{"compound": "clean β-Ga₂O₃(010) surface", "system": "surface Ga atom (bonded to 3 O, and to F of the adsorbate; 0.1 Å below the adsorbate-free surface's top heavy atom; Ga-O 1.76 to 1.87 Å, Ga-adsorbate F 1.97 Å) beside reacted HF (split into F (on Ga) and H (on O)), coverage 0.73 per nm²", "method": "r²SCAN ΔSCF on r²SCAN+rVV10 geometries", "remark": "its lab check passed, but had no case like this; the surface is metastable, as it has a lower form; other products may be lower", "Ga 2p3/2 chemical shift referenced to the substrate's own Ga 2p3/2 line [eV]": 0.27, "initial-state component of the Ga 2p3/2 binding energy shift with respect to the substrate line [eV]": 0.07, "Ga 2p3/2 XPS shift due to final-state effects, measured from the substrate's own peak [eV]": 0.20}